First-principles data

## TaNbP4 (P-1)
M06-SX results
remark: doubtful: it includes the strain energy of another functional's geometry
mixing enthalpy with respect to C2/m NbP2 and C2/m TaP2: -0.340 meV/atom

## TaNb3P8 (P1)
HSE results
remark: doubtful: it includes the strain energy of another functional's geometry
mixing enthalpy with respect to C2/m NbP2 and C2/m TaP2: -0.160 meV/atom